First-principles data

Formula	Symmetry	Theory	Remark	Energy of mixing from Sc5C and Sc5B in the R-3m structure [meV/atom]
Sc10BC	C2/m	PET-MAD-S 1.6 (machine-learned potential)	doubtful: the cell and its end members may not have kept one structure	4.759